otherwise H-covered Si(001)-2×1, band of the rock of BH2 bonded to Ge and Si (mixed with the twist of BH2 bonded to Ge and Si; one mode per cell) at the reacting site after the step B2H6(g) → BH3* + BH3(g) (at the two atoms of one dimer (bare Si and bare Ge)), 2.4 nm² cell by r2SCAN+rVV10 (remark: not checked against measurements; this method's intensities are noisy on Si and Ge, and weak ones by twofold or more; the product may have lower forms) -> IR intensity per cell with the field normal to the surface 0.1 km/mol
α-cristobalite SiO2(101) with 2.4 OSiMe3 and 2.4 OH per nm², band of the rock of CH3 bonded to Si (mixed with the antisymmetric Si-C stretch of CH3 bonded to Si; skeletal bend at Si bonded to three C and O; the 2nd highest in wavenumber of 3 such; 8 modes per cell), 1.6 nm² cell by r2SCAN+rVV10 (remark: not checked against measurements; one of several forms of this termination) -> IR intensity per cell with the field normal to the surface 9.2 km/mol